N substituting for O near the a-Al2O3/a-In3GaZn2O8 interface, d = 0.2 Å from interface 1 into a-Al2O3, local coordination 3 × Al / hybrid DFT (HSE06) (remark: one site in one model; a metastable level; this method missed its lab check; includes rebonding) / ε_vert(0→-1) − E_VBM(a-In3GaZn2O8) 3.10 eV / E(q = -1, geometry of q = 0) − E(q = -1, relaxed geometry) 1.70 eV / ΔQ (0/-1) 6.5 amu^½ Å